Formula	Space group	Functional	E_f [eV atom⁻¹]
In₂NP	R3m, no. 160	DFT (LDA)	-0.03